Simulation summary

Calculations on the transition state for inward diffusion of Cl at CoSi(100) with mixed Co/Si termination (1.3 Cl atoms/nm², between its most stable site on the surface and that 2.15 to 4.3 Å deep) with rev-vdW-DF2 (remark: the saddle leads to a state with a displaced host atom) yield a maximal displacement magnitude among host atoms of 0.74 Å and an energy cost of distorting the host lattice of 4.80 eV. With rev-vdW-DF2, we obtain for the transition state for O diffusion into W(100) (1.2 O atoms/nm², between its most stable site on the surface and that up to 2.15 Å deep) a maximal displacement magnitude among host atoms of 0.57 Å and an energy cost of distorting the host lattice of 2.13 eV. Calculations on the transition state for B diffusion into Mo(111) (1.9 B atoms/nm², between its most stable site up to 2.15 Å deep and that 2.15 to 4.3 Å deep) with rev-vdW-DF2 yield a maximal displacement magnitude among host atoms of 0.45 Å and an energy cost of distorting the host lattice of 2.47 eV. Calculations on an interstitial F atom beneath the θ-CuAl$_{2}$(001) surface with Al termination (1.4 F atoms/nm², most stable site 2.15 to 5 Å deep) with rev-vdW-DF2 yield a maximal displacement magnitude among host atoms of 0.45 Å and an energy cost of distorting the host lattice of 0.65 eV. Calculations on the transition state for diffusion of H into the N-terminated ε-TaN(10-11) surface (the most weakly bound atom of an adsorbed layer of 9.5 H atoms/nm² (8 per cell), with the others left on the surface, between its most stable site up to 2.15 Å deep and that 2.15 to 4.3 Å deep) with rev-vdW-DF2 yield a max. host atom displacement (combined effect of all H in the cell) of 0.14 Å and a lattice distortion energy of the host per cell, induced by all H atoms together of 0.89 eV. Calculations on N_ad on ScSi(010) (Sc termination) (axes c < a < b, the most weakly bound atom of an adsorbed layer of 5.2 N atoms/nm² (3 per cell), with the others left on the surface, most stable site) with rev-vdW-DF2 yield a max. host atom displacement (combined effect of all N in the cell) of 0.38 Å and a lattice distortion energy of the host per cell, induced by all N atoms together of 1.50 eV. Calculations on subsurface interstitial C under the Si/Ti-terminated Ti5Si3(0001) surface (2.1 C atoms/nm², most stable site 2.15 to 4.3 Å deep) with rev-vdW-DF2 yield a maximal displacement magnitude among host atoms of 0.08 Å and an energy cost of distorting the host lattice of 0.17 eV. With rev-vdW-DF2, we obtain for the transition state for H diffusion into Ru(10$\bar{1}$1) (1.5 H atoms/nm², between its most stable site up to 2.15 Å deep and that 2.15 to 4.3 Å deep) a maximal displacement magnitude among host atoms of 0.13 Å and an energy cost of distorting the host lattice of 0.30 eV. With rev-vdW-DF2, we obtain for the transition state for H diffusion into Rh(100) (the most weakly bound atom of an adsorbed layer of 10.4 H atoms/nm² (6 per cell), with the others left on the surface, between its most stable site up to 2.15 Å deep and that 2.15 to 4.3 Å deep) (remark: the saddle leads to a state with another adatom moved) a max. host atom displacement (combined effect of all H in the cell) of 0.15 Å and a lattice distortion energy of the host per cell, induced by all H atoms together of 0.38 eV. Calculations on the transition state for diffusion of O into the Al-terminated Al3Ti(110) surface (the most weakly bound atom of an adsorbed layer of 5.7 O atoms/nm² (4 per cell), with the others left on the surface, between its most stable site on the surface and that up to 2.15 Å deep) with rev-vdW-DF2 (remark: the highest saddle may be that of a move along the surface; the saddle leads to a state with another adatom moved) yield a max. host atom displacement (combined effect of all O in the cell) of 0.60 Å. With rev-vdW-DF2, we obtain for the TS geometry for migration of atomic hydrogen into the PtSi(011) surface terminated by Si (axes b < a < c, the most weakly bound atom of an adsorbed layer of 10.1 H atoms/nm² (8 per cell), with the others left on the surface, between its most stable site up to 2.37 Å deep and that 2.37 to 4.73 Å deep) a max. host atom displacement (combined effect of all H in the cell) of 0.35 Å and a lattice distortion energy of the host per cell, induced by all H atoms together of 0.92 eV. Calculations on the N adatom on the stepped Ir(211) surface (the most weakly bound atom of an adsorbed layer of 9.6 N atoms/nm² (7 per cell), with the others left on the surface, most stable site) with rev-vdW-DF2 (remark: metastable, as a structure with two adatoms bonded lies lower) yield a max. host atom displacement (combined effect of all N in the cell) of 0.47 Å and a lattice distortion energy of the host per cell, induced by all N atoms together of 1.97 eV.